Calculated properties

InGaN2 (space group P3m1), +1% biaxial strain in the (10-10) plane by PET-OMat-S (machine-learned potential) => lowest optical phonon at the zone centre (negative if imaginary) 109.2 cm⁻¹
2H-ZnSe by DFT-HSE06 => theoretical band gap 2.49 eV [lab value: band gap = 2.8 eV (wurtzite)]
ordered W<sub>0.25</sub>Mo<sub>0.75</sub>Ru<sub>3</sub> (space group #25), -1% uniaxial strain along [001] by DFT-PBEsol => density of states within about 0.4 eV of the Fermi level 0.949 states/eV per atom, uniaxial stress, positive in tension -4.462 GPa
intermetallic Ni<sub>2</sub>PtPd (space group #12), -1% biaxial strain in the (001) plane by EAM (force field) => energy relative to the unstrained cell 1.708 meV/atom, mean in-plane stress, positive in tension -2.172 GPa